DFT results

1. Sb2TeSe (P3m1, No. 156), substitutional P on the Te site (site 2 of 3), substitution level 1/9: MACE-MPA-0+D3(BJ) (machine-learned potential) substitution energy 0.69 eV
2. As4P (Cm, No. 8), substitutional Sb on the As site (site 3 of 8), substitution level 1/24: DFT-LDA substitution energy 0.25 eV
3. WMo3S4Te4 (P3m1), P substituting for S (site 3 of 4), 1 in 16: MACE-MPA-0 (machine-learned potential) (remark: doubtful: it includes the strain energy of another functional's geometry) substitution energy 1.39 eV
4. ScInN2 (Pmn21), S substituting for N (next to 1 In and 3 Sc), 1 in 16: SevenNet-0 (machine-learned potential) substitution energy -0.39 eV
5. L21 ScCu2In, substitutional Pt on the Cu site, substitution level 1/16: DFT (PBE) (remark: doubtful: it includes the strain energy of another functional's geometry) substitution energy -1.16 eV
6. NbPt2Si3 (Pmc21, No. 26), substitutional Ti on the Nb site, substitution level 1/4: r2SCAN meta-GGA substitution energy 0.17 eV
7. InAl5N6 (Cm), B substituting for Al (site 4 of 5), 1 in 10: DFT (PBEsol) substitution energy 2.84 eV
8. Ge2As2Te5 (P-3m1), Al substituting for Ge, 1 in 8: MACE-MPA-0 (machine-learned potential) (remark: doubtful: it includes the strain energy of another functional's geometry) substitution energy -0.37 eV